Simulation summary

[r²SCAN] a-InGaZnO4 model prepared by cooling at 3 K/ps, O atom (bonded to 2 In and 1 Ga at 1.82 to 2.16 Å) (the higher in coupling of 2 such), non-defective cell, melt-quench realization 2 (remark: such values missed their lab check; a learned potential made the glass): quadrupole coupling C_Q of ¹⁷O = 5.30 MHz, field-gradient asymmetry η = 0.52